{"compound": "Co(CH3C(O)CHC(CH2)O)(acac) adsorbed on Al/Co-terminated CoAl(110)", "system": "acac: acetylacetonate", "method": "rev-vdW-DF2", "remark": "the program warned about an electronic state", "longest Co-O bond length within the adsorbate [Å]": 1.94, "longest C-O bond length within the adsorbate [Å]": 1.41}